1. bare GaAs (110) substrate, surface As atom (bonded to 2 Ga and As; 1.0 Å above the adsorbate-free surface's top heavy atom) beside reacted SF6 (split into F3S (with no bond to the surface) and 3 × F (on Ga)), surface coverage 0.74 nm⁻²: r²SCAN ΔSCF on r²SCAN+rVV10 geometries (remark: its lab check passed, but had no case like this; its calibration, in a metal, may not carry over; other products may be lower) As 3d5/2 core-level binding energy (CLBE, from the surface's pre-adsorption vacuum level, aligned to one measured peak) 45.98 eV